Calculated properties

[DFT-r2SCAN] substitutional Al on the Mo site in amorphous Mo2C, avg. over sites (remark: not checked against measurements; a learned potential made the glass; sites were chosen for an easy hop of the host's atom): binding energy to a neighbouring Mo vacancy (positive if they attract) = 0.21 eV, barrier to hop into a neighbouring Mo vacancy = 0.41 eV, activation energy of the vacancy hop relative to Mo's own (barrier difference less binding) = -0.93 eV